Calculations on I randomly substituted for Cu in Cu (Fm-3m) (5.8 per 100 lattice sites) with DFT (PBEsol) (remark: the lattice partly rebuilt itself on relaxing; a cell changed shape, which a film might not allow; not fully relaxed) yield a minimum interatomic distance r_min for I-I pairs of 3.08 Å, a minimum interatomic distance r_min for I-Cu pairs of 2.49 Å and a minimum interatomic distance r_min for Cu-Cu pairs of 2.29 Å.